Cu2 Mg4 Y3, (001) film, about 8 Å thick (on the ordered crystal's own axes), with Lu for the outermost Y
functional: BEEF-vdW
remark: doubtful
N(E) within ~0.2 eV of EF: 0.743 states/eV per atom

Au2 Zr1 [I4/mmm, No. 139]
functional: BEEF-vdW
N(E) within ~0.2 eV of EF: 0.578 states/eV per atom
average Fermi velocity: 2.359 10⁵ m/s

Al1 Co3 [P-6m2, No. 187], (11-20) surface, 5.1 Å film
functional: DFT-PBEsol
N(E) within ~0.2 eV of EF: 1.074 states/eV per atom
DOS spin polarization near EF: -62.21 %
maximum spin magnetic moment on a single atom: 1.847 Bohr magnetons

Co1 Ni3 Pt1 [R3m, No. 160]
functional: DFT-HSE06
N(E) within ~0.2 eV of EF: 0.327 states/eV per atom
DOS spin polarization near EF: -34.32 %
maximum spin magnetic moment on a single atom: 2.012 Bohr magnetons

Ca4PdIn [C2/c], (001) surface, 11.2 Å film
functional: DFT-PBEsol
N(E) within ~0.2 eV of EF: 0.657 states/eV per atom

Ag1 Pd4 [R-3m, No. 166], (10-11) surface, 7.1 Å film
functional: DFT-PBEsol
N(E) within ~0.2 eV of EF: 1.763 states/eV per atom

Au1 Hf3 Sb2 Zr3 [P-62m, No. 189], (10-10) surface, 20.0 Å film
functional: r²SCAN+SOC
N(E) within ~0.2 eV of EF: 0.810 states/eV per atom

Ti2Rh3 [I4/mmm], (001) surface, 7.5 Å film
functional: rMS-RPBEl
N(E) within ~0.2 eV of EF: 1.021 states/eV per atom

Co4 Ta1 W1 [P6_3mc, No. 186], (10-10) surface, 4.0 Å film
functional: DFT-r2SCAN
N(E) within ~0.2 eV of EF: 0.784 states/eV per atom
DOS spin polarization near EF: -25.05 %
maximum spin magnetic moment on a single atom: 1.909 Bohr magnetons

Sc3CuAl2 [P4/mmm], (101) surface, 15.3 Å film
functional: vdW-DF3-opt2
N(E) within ~0.2 eV of EF: 0.751 states/eV per atom

Bi1 In1 [I4/m, No. 87]
functional: DFT (LDA)
N(E) within ~0.2 eV of EF: 0.507 states/eV per atom

Au3Ag4In2 [C2/m]
functional: DFT-PBEsol
N(E) within ~0.2 eV of EF: 0.302 states/eV per atom
Hill-averaged shear modulus GH: 26.85 GPa
E_VRH: 75.02 GPa
Voigt-Reuss-Hill Poisson ratio ν_VRH: 0.397
polycrystalline longitudinal sound velocity: 3.469 km s⁻¹
isotropic aggregate VS: 1.433 km s⁻¹

Cr1 Ru2 [C2/m, No. 12], (100) surface, 4.6 Å film
functional: HSEsol
N(E) within ~0.2 eV of EF: 0.790 states/eV per atom

Co1 Si2 Ti2 [P4/mbm, No. 127]
functional: DFT (LDA)
N(E) within ~0.2 eV of EF: 0.518 states/eV per atom

Ga1 Ni2 Y2 [Immm, No. 71], (100) surface, 8.3 Å film
functional: DFT-HSE06
N(E) within ~0.2 eV of EF: 0.508 states/eV per atom

Al3 Nb2 Pt1 [P6_3/mmc, No. 194], (10-10) surface, 4.5 Å film
functional: BEEF-vdW
N(E) within ~0.2 eV of EF: 1.018 states/eV per atom

Co3 Fe1 [I4/mmm, No. 139], (100) surface, 8.7 Å film
functional: DFT-HSE06
N(E) within ~0.2 eV of EF: 0.275 states/eV per atom
DOS spin polarization near EF: -33.00 %
maximum spin magnetic moment on a single atom: 3.315 Bohr magnetons

VS [Pnma], (110) surface, 4.1 Å film
functional: DFT-r2SCAN
N(E) within ~0.2 eV of EF: 0.511 states/eV per atom

Co1 Mo1 Ru2 [P-6m2, No. 187]
functional: DFT-r2SCAN
N(E) within ~0.2 eV of EF: 1.021 states/eV per atom
average Fermi velocity: 3.686 10⁵ m/s
DOS spin polarization near EF: -11.22 %
maximum spin magnetic moment on a single atom: 1.897 Bohr magnetons

CaAg3Ga3 [P21/m], (010) surface, 4.4 Å film
functional: DFT-r2SCAN
N(E) within ~0.2 eV of EF: 0.472 states/eV per atom

Nb8 Ni1 [I4/mmm, No. 139], (100) surface, 19.1 Å film
functional: DFT-HSE06
N(E) within ~0.2 eV of EF: 0.766 states/eV per atom

Bi1 Cs2 F6 [Fm-3m, No. 225], (111) surface, 5.4 Å film
functional: DFT-PBEsol
remark: doubtful: the average over energy may be far from the value at the Fermi level itself, and can even change the other way
N(E) within ~0.2 eV of EF: 0.544 states/eV per atom

Cu2 Sc3 [P4/mmm, No. 123], (110) surface, 9.1 Å film
functional: r²SCAN+D3(BJ)-ATM
N(E) within ~0.2 eV of EF: 1.092 states/eV per atom

La2 Sb2 Y1 [P4/mbm, No. 127]
functional: optPBE-vdW
N(E) within ~0.2 eV of EF: 1.118 states/eV per atom